How well do first-principles methods describe O3-NaVS2 (R-3m)?

### Lattice constant c
| source | value | notes |
|---|---|---|
| DFT (PBE) | 19.63 Å | calculated |
| lab | 19.65 Å | α-NaFeO2 type, hexagonal axes |

### Lattice constant a
| source | value | notes |
|---|---|---|
| DFT (PBE) | 3.587 Å | calculated |
| lab | 3.57 Å | α-NaFeO2 type, hexagonal axes |